{"compound": "SiO2 in the amorphous state", "system": "one NH3 molecule, at one cell's bottleneck, in a ring of 9 Si and 9 O atoms, centred 2.48 Å from the nearest atom of the undisturbed glass, closest contact H to O 2.27 Å", "method": "transition-state theory on r²SCAN+rVV10", "remark": "not checked against measurements; a learned potential made the glass; uncertain by an order of magnitude or more; a real film may be far more permeable", "log₁₀[P/(mol m⁻¹ s⁻¹ Pa⁻¹)] (that cell, dilute gas, 200 °C)": -15.0, "log₁₀[P/(mol m⁻¹ s⁻¹ Pa⁻¹)] (that cell, dilute gas, 400 °C)": -14.8, "log₁₀[P/(mol m⁻¹ s⁻¹ Pa⁻¹)] (that cell, dilute gas, 900 °C)": -14.5}